Mn-substituted 4H-SiC (P63mc, 6.25% of C atoms replaced, dopant density 3.0×10²¹ cm⁻³), periodic array of neutral dopants, hexagonal site beside 4 Si, at the undoped r2SCAN lattice, site symmetry m, no SOC / r2SCAN meta-GGA (remark: not checked against measurements; another form is close in energy, and other methods may prefer it; the conduction band edge is ill-defined) / shift on doping of the fourth-lowest level into which the conduction band edge splits (minority spin): 0.484 eV / spectral weight of the fourth-lowest level into which the conduction band edge splits (minority spin): 9 %
2H-WSe2 (P63/mmc) doped on the Se site to Cl/(Cl + Se) = 6.25% (2.0×10²¹ cm⁻³), neutral dopants periodically arranged in the layered bulk, cell fixed to the undoped r2SCAN+rVV10 one, spin-orbit interaction omitted / HSE06 on r2SCAN+rVV10 geometries (remark: not checked against measurements) / change in energy on doping of the fourth-lowest level of the split conduction band edge: 0.159 eV / share of the conduction band edge spectral weight carried by its fourth-lowest sublevel: 11 %
2H-MoS2 (P63/mmc) doped on the S site to Cl/(Cl + S) = 6.25% (2.3×10²¹ cm⁻³), bulk van der Waals crystal, ordered neutral dopants, lattice fixed at undoped-host r2SCAN+rVV10 values, 3m site, without spin-orbit coupling / LAK on r2SCAN+rVV10 geometries (remark: not checked against measurements; another form is close in energy, and other methods may prefer it; its carriers are neither clearly free nor bound; the conduction band edge is ill-defined) / shift on doping of the fourth-lowest level into which the conduction band edge splits (majority spin): 0.085 eV / spectral weight of the fourth-lowest level into which the conduction band edge splits (majority spin): 15 % / shift on doping of the fifth-lowest level into which the conduction band edge splits (majority spin): 0.347 eV / spectral weight of the fifth-lowest level into which the conduction band edge splits (majority spin): 7 %
2H-MoS2 (P63/mmc) with Br on 1.56% of the S sites (5.8×10²⁰ cm⁻³), bulk layered crystal, periodic array of neutral dopants, at the undoped r2SCAN+rVV10 lattice, site symmetry m, no spin-orbit coupling / TASK on r2SCAN+rVV10 geometries (remark: not checked against measurements; another form is close in energy, and other methods may prefer it) / shift on doping of the fourth-lowest level into which the conduction band edge splits (majority spin): 0.047 eV / spectral weight of the fourth-lowest level into which the conduction band edge splits (majority spin): 28 %